Computed values

Within a dielectric-dependent hybrid + SOC, the AgNbO3/SrSn0.5Ti0.5O3 interface, coherently strained to (001)-oriented KTaO3 is found to have a hole barrier from AgNbO3 into SrSn0.5Ti0.5O3 of 1.123 eV, a computed band gap of AgNbO3 of 2.241 eV and a computed band gap of SrSn0.5Ti0.5O3 of 5.191 eV.

Within r2SCAN+rVV10 with HSE06 band edges, P4/nmm NdOBr(001) on R-3m Ba3V2O8(0001) (remark: 4f levels left out) is found to have a hole barrier from NdOBr into Ba3V2O8 of -2.13 eV and an electron barrier from Ba3V2O8 into NdOBr of -1.98 eV.

GaSb/Hg0.3125Cd0.6875Se on GaSb(110) was studied in HSE06 + SOC (remark: this method failed a lab check: barrier for electrons), where its electron barrier from GaSb into Hg0.3125Cd0.6875Se equals -0.919 eV.

Gd on top of AlAs (001) was studied in DFT (r2SCAN), where its interface energy equals -2.81 J/m2.

Within HSE06 + SOC, GaAs/Al0.625Ga0.375As0.75P0.25 on GaAs(001) is found to have an electron barrier from GaAs into Al0.625Ga0.375As0.75P0.25 of 0.164 eV, a hole barrier from GaAs into Al0.625Ga0.375As0.75P0.25 of 0.446 eV, a computed band gap of GaAs of 1.304 eV and a computed band gap of Al0.625Ga0.375As0.75P0.25 of 1.914 eV.

Within DFT (r2SCAN), Al impurity at the In site of the TiN(001)/InP(001) heterointerface (1.43×10¹⁴ per cm²) (remark: the Fermi level reaches a band edge; an idealized interface; this method failed its lab check on Si and Ge) is found to have an electron SBH of 0.05 eV and a SBH for holes of 0.98 eV.

Within DFT (r2SCAN), NiSi0.5Ge0.5(010)/Si0.5Ge0.5(001) interface with In substituted for Ge or Si (1.62×10¹⁴ per cm²) (remark: the Fermi level reaches a band edge; an idealized interface; this method failed its lab check) is found to have a ΔΦ_Bn (doped − undoped) of 0.03 eV.

a Ti2CCl2 contact to 1L MoSSe (Se side down) was studied in r2SCAN+rVV10 with HSE06 band edges (remark: this method failed a lab check: a barrier's change between two contacts, against spectra), where its electron Schottky barrier equals 1.111 eV and its hole Schottky barrier equals 0.836 eV.

Fm-3m ZrO2 (110) contacted by Cmcm HfGe2 (010) was studied in r2SCAN+rVV10 with HSE06 band edges (remark: this method failed a lab check: a barrier's change between two metals on one substrate), where its electron Schottky barrier equals 0.69 eV and its hole Schottky barrier equals 4.30 eV.

Within r2SCAN+rVV10, Pca21 HfO2(100) on Fd-3m C(100) is found to have a work of separation of 2.96 J/m2, a closest atomic contact across the interface of 1.42 Å and an interface dipole potential step ΔV of -1.36 eV.

Pm-3n V3Sb(100) on P42/nmc ZrO2(001) was studied in r2SCAN+rVV10 (remark: this method failed a lab check: work of separation), where its work of separation equals 2.22 J/m2.

an InSe/WSeS heterobilayer was studied in r2SCAN+rVV10 with HSE06 band edges, where its electron barrier from WSeS into InSe equals -0.056 eV.

R-3m Sb2Te3 (0001) with a Pm-3m RuAl (110) overlayer was studied in r2SCAN+rVV10 (remark: this method failed a lab check: work of separation), where its work of separation equals 1.43 J/m2.

R-3m Bi2Te3(0001) on P4/nmm WO3(001) was studied in r2SCAN+rVV10, where its work of separation equals 0.23 J/m2, its closest atomic contact across the interface equals 3.06 Å and its interface dipole potential step ΔV equals -1.38 eV.

Within r2SCAN+rVV10, the interface between Ni (001) and baddeleyite-type HfO2 (001) (remark: this method failed a lab check: a work of adhesion's change between two substrates) is found to have a work of separation of 1.91 J/m2, a work of adhesion W_ad (at most 2γ_metal) of 1.91 J/m2 and a contact angle (CA) of 110 degrees.

the interface between Ti (0001) and Al-terminated V2AlC (0001) was studied in r2SCAN+rVV10 (remark: this method failed its lab check), where its work of separation equals 4.40 J/m2, its work of adhesion W_ad (at most 2γ_metal) equals 4.40 J/m2 and its contact angle (CA) equals 34 degrees.